CaMgMn2O4 (space group Pc) was studied in r²SCAN, where its maximum longitudinal piezoelectric strain coefficient equals 31.9 pC/N, its maximum longitudinal piezoelectric stress coefficient equals 1.39 C/m2, its maximum e31,f equals 1.64 C/m2, its hydrostatic charge constant (d_h) equals 3.3 pC/N and its largest shear component of the piezoelectric tensor d_ij equals 38.7 pC/N.

Within r2SCAN+U, LaBiFe2O6 (space group R3) is found to have a maximum longitudinal piezoelectric strain coefficient of 18.1 pC/N, a maximum longitudinal piezoelectric stress coefficient of 3.59 C/m2, a maximum e31,f of 1.59 C/m2, a hydrostatic charge constant (d_h) of 18.5 pC/N, a minimum principal piezoelectric strain coefficient for a field along the polar axis of 0.4 pC/N and a largest shear component of the piezoelectric tensor d_ij of 29.6 pC/N.